Simulation summary

formula	symmetry	case	theory	remark	result
MoIr8	#139	(100) face, thickness t = 4.1 Å	SG4	-	WF 4.82 eV
Pt5Ni	-	(010) film, about 12 Å thick	PBEsol+DMFT	-	largest paramagnetic-state d-shell local moment at long times 0.498 μB; max. d-shell μ_inst 1.059 μB; mass enhancement factor 1.377
MgNi9Ge2	P4/mmm	neutral Ni vacancy (site 1 of 4), 48-atom cell	GGA-PBEsol	doubtful: two programs disagree under PBEsol	total magnetization of the cell 4.451 μB
ordered Li2MgSnSe0.5S3.5	#1	-	SevenNet-0 (machine-learned potential)	-	G_VRH 14.31 GPa; polycrystalline Young's modulus (Hill) 37.42 GPa; highest Γ-point phonon frequency of the simulation cell 335.4 cm^-1; formation energy referenced to the Pc phases of Li2MgSnS4 and Li2MgSnSe4 0.228 meV per atom; Poisson's ratio νH in the Hill approximation 0.307; longitudinal acoustic velocity (polycrystalline average) 4.327 km s⁻¹